Q: What does LDA give for cubic intermetallic MoTi₂Al (Fm3̄m) (with the lattice vectors of MoMn₂Al)?
A: The density of states within about 0.2 eV of the Fermi energy is 0.707 states/eV per atom and the ⟨vF⟩ is 3.241 10⁵ m/s.

Task: estimate the MGGAC result for CsZn4P2As (P4/mmm).
Answer: effective mass of electrons 0.25 m0

Task: estimate the rVV10 result for Sn2PtS4Se2 (C2/m).
Answer: formation energy per atom -0.5 eV per atom

Q: What does GGA-PBEsol give for trigonal intermetallic Pt₃Mg₂Cu (P3̄m1)?
A: The formation energy per atom is -0.4 eV per atom.

Task: estimate the LDA result for B11 TiAg (P4/nmm) (+3.6% shear strain between [100] and [001]) (remark: without LO-TO splitting).
Answer: highest optical phonon frequency at Γ 310 cm⁻¹

Task: estimate the HSE result for orthorhombic KBa₂BiO₅ (potassium barium bismuth oxide) (Immm).
Answer: calculated direct gap Eg,dir 2.974 eV

Q: What does HSE give for trigonal Ta₂TiWC₂ (tantalum titanium tungsten carbide) (P3m1)?
A: The density of states within about 0.2 eV of the Fermi energy is 0.170 states/eV per atom.

Task: estimate the PET-OMat-S (machine-learned potential) result for triclinic Sc₂MnS₂Se₂ (P1).
Answer: formation energy per atom -1.2 eV per atom

Q: What does r²SCAN give for chalcopyrite CuBSe2 (I-42d) (+3% uniaxial strain along [110]) (remark: without LO-TO splitting)?
A: The highest optical phonon frequency at Γ is 583 cm⁻¹.

Q: What does PBE0-1/3 give for trigonal Mg₃HgZn₄Se₈ (magnesium mercury zinc selenide) (P3m1)?
A: The calculated bandgap is 2.8 eV.

Q: What does MS-PBEl give for tetragonal intermetallic AgCuBi (I4mm)?
A: The density of states within about 0.2 eV of the Fermi energy is 0.284 states/eV per atom and the ⟨vF⟩ is 11.00 10⁵ m/s.

Q: What does PBE0 give for tetragonal SnGe₃Si₆ (I4̄m2) (-3% [110] uniaxial strain)?
A: The atomic volume is 22 Å³/atom.

Task: estimate the mBEEF result for Ag2TeS (Cmc21).
Answer: atomic volume 26 Å³/atom

Task: estimate the PET-OMAD-S (machine-learned potential) result for tetragonal MoWGeSi₃ (P4/mmm).
Answer: lowest q = 0 optical phonon frequency ν_opt (minus sign if imaginary) 80.44 cm⁻¹

Task: estimate the HSE result for rhombohedral intermetallic Pd₂NiIn₄ (R3̄m).
Answer: formation energy per atom -0.4 eV per atom

Q: What does vdW-DF-cx give for tetragonal Pb₅SSe₃Te (I4mm)?
A: The formation energy per atom is -0.6 eV per atom.

Task: estimate the HSE result for Ru3RhAl4 (Cmmm) (remark: doubtful: it includes the strain energy of another functional's geometry).
Answer: formation energy per atom -1.0 eV per atom

Task: estimate the r²SCAN result for orthorhombic Hg₃S₂Se (Imm2).
Answer: ρ 7.590 g/cm³, nearest-neighbor distance averaged over all atoms 2.583 Å, unit-cell edge length a 4.249 Å, cell parameter along the b axis 12.76 Å, lattice constant c 6.011 Å and mean bond length between the Hg site and its 4 nearest neighbours 2.604 Å

Task: estimate the PBEsol+D3(BJ)-ATM+SOC result for rutile SnO₂ (+1.5% biaxial (100) strain at constant perpendicular cell length).
Answer: lowest q = 0 optical phonon frequency ν_opt (minus sign if imaginary) 116.7 cm⁻¹

Task: estimate the LAK result for hexagonal HfZrSnN (hafnium zirconium tin nitride) (P6̄m2).
Answer: density of states within about 0.2 eV of the Fermi energy 0.399 states/eV per atom

Q: What does PET-OMAD-S (machine-learned potential) give for orthorhombic intermetallic BaPtInSn₂ (Imm2)?
A: The incompressibility is 64 GPa.

Q: What does r²SCAN give for triclinic Tl₂MgSeSTe₂ (P1)?
A: The lowest q = 0 optical phonon frequency ν_opt (minus sign if imaginary) is 42.10 cm⁻¹.

Q: What does MACE-MPA-0 (machine-learned potential) give for triclinic HfSnSiGeO₇ (P1)?
A: The atomic volume is 14 Å³/atom.

Task: estimate the r²SCAN result for Mg3ZnO4 (R-3m) (-0.5% uniaxial strain along [0001]).
Answer: atomic volume 9 Å³/atom